DFT results

Crystal & System & Theory & Remark & Energy relative to N on the surface [eV] \\
\hline
interstitial N in the subsurface of Si-terminated TaSi$_2$(10$\bar{1}$2) & adsorbate density 9.8 N nm⁻² (10/cell), lowest-energy subsurface position of the weakest-bound atom for depths down to 2.15 Å, remaining adsorbates on the surface & r2SCAN+rVV10 on rescaled rev-vdW-DF2 geometries & the same calculation in rev-vdW-DF2 missed its lab check on pure metals; the layer reconstructs the surface, and other reconstructions may be lower; metastable, as a structure with a displaced host atom lies lower & -0.02 \\
subsurface interstitial N under the Si-terminated NiSi2(111) surface & the most weakly bound atom of an adsorbed layer of 5.9 N atoms/nm² (3 per cell), with the others left on the surface, most stable site up to 2.58 Å deep & r2SCAN+rVV10 on rescaled rev-vdW-DF2 geometries & the same calculation in rev-vdW-DF2 missed its lab check on pure metals; the layer reconstructs the surface, and other reconstructions may be lower & 0.27 \\